crystal, space group, case, method, result
ordered In₀.₆Ga₀.₄P₀.₈Sb₀.₂ (112̄0) surface, No. 160, t_film = 8.2 Å, r2SCAN+SOC, surface energy 0.50 J/m2
Ag4Cu3Al, R3m, -, EAM (force field), volume 15.3 Å³/atom